DFT results

| Crystal | Case | Theory | Remark | Segregation energy relative to the equivalent site in bulk Al₃Sc (negative if bound), most stable site [eV] |
|---|---|---|---|---|
| substitutional Cu on the Al sublattice at the Σ11 (113)[1-10] symmetric tilt boundary in L12 Al₃Sc | solute coverage 0.9 atoms/nm² | GGA-PBEsol | not checked against measurements; the solute's site lies off the boundary plane | 0.12 |